DFT results

crystal  symmetry  functional  electrons per atom (filled shells, Pd 4d)  band centre from the valence band top (filled shells, Pd 4d) [eV]  electrons per atom (filled shells, Sn 5s)  band centre from the valence band top (filled shells, Sn 5s) [eV]  electrons per atom (filled shells, Sn 5p)  band centre from the valence band top (filled shells, Sn 5p) [eV]
Li4 O6 Pd1 Sn1  #5  r²SCAN  7.9  -3.42  0.7  -6.06  0.9  -3.98